Simulation summary

Formula; Symmetry; System; Functional; Remark; Calculated energy band gap [eV]; observed
Al3Ga2As5; Cm, #8; -; LDA; -; 1.35; -
Hg2CdMgSe4; Pm, #6; -; r²SCAN+D3(BJ)-ATM; -; 0.67; -
ZrBa2GeO6; P4/mmm, #123; in the unit cell of Ba2ZrSnO6; evGW@r²SCAN; -; 3.12; -
Al4Ga2N3As3; Cm, #8; -; HISS; doubtful; 0.55; -
AlHg2CuSe4; I-4, #82; in the unit cell of CuHg2AlS4; rVV10; -; 0.15; -
SnTaBa2O6; P4/mmm, #123; uniaxial strain ∥ [110]: -1.5%; HISS; -; 0.00; -
chalcopyrite zinc tin diphosphide; I-42d, #122; at 3 GPa; revTPSS; -; 1.15; ZnSnP2 (chalcopyrite, I-42d): band gap 1.45 eV (300 K, direct, undoped)
W4VTa3; P4/mmm, #123; -; optB88-vdW; -; 0.00; -
CuIrWMo; F222, #22; -; HISS; -; 0.00; -
stannite Cu2ZnSiTe4; I-42m; -; HSE06; -; 1.03; band gap 1.47 eV (stannite, 300 K, direct)
SnIn4O8; C2/m, #12; -; B3LYP; -; 3.00; -
CuNiRhZr; Pmmm, #47; -; LDA; -; 0.00; -
MoVZr2; R-3m, #166; -; PBEsol+DMFT; -; 0.00; -
Co2Ir3; I4/mmm, #139; -; HSE06; -; 0.00; -
AlRuMg2; P6_3/mmc, #194; -; HSE06; -; 0.00; -
Rb3CsH4Se4; P1, #1; -; HSE06; -; 3.62; -